Formula; Space group; Method; Net magnetic moment [μB per atom]
Ca2Pt4Ge3; Cmce, no. 64; DFT-r2SCAN; 0.00
RhSiSe3; R-3, no. 148; r²SCAN+rVV10; 0.00